Simulation summary

EuCs2P4O12 (I-4, tetragonal) was studied in r2SCAN meta-GGA, where its in-plane electron effective mass m*ab equals 0.51 m₀ and its electron effective mass me* along the c direction equals 0.55 m₀.
Within r2SCAN meta-GGA, ramsayite (Ti2Na2Si2O9) is found to have a formation energy per atom of -3.01 eV atom⁻¹.
Within r2SCAN meta-GGA, InRu5Si4 (P4/mmm, tetragonal) is found to have a ρλ product along the least favorable axis of 31.8 ×10⁻¹⁶ Ω m².
Within r2SCAN+rVV10, Ra3Rb2Br8 (C2/m, monoclinic) is found to have a mean Bader effective charge QB of Rb of 0.87 e, a mean Bader effective charge QB of Ra of 1.59 e and a mean Bader effective charge QB of Br of -0.82 e.